Simulation summary

compound & system & theory & remark & result & lab value \\
\hline
defect chalcopyrite HgGa$_2$Se$_4$ & - & DFT-PBEsol & - & calculated E$_g$^dir 0.940 eV & smallest direct gap = 1.95 eV (thiogallate, 300 K, optical) \\
InGaSe$_2$ & two-dimensional structure, uniaxial Δa/a$_0$ = +1.6%, with a the shortest lattice vector & DFT (LDA) & doubtful & IP 5.94 eV & - \\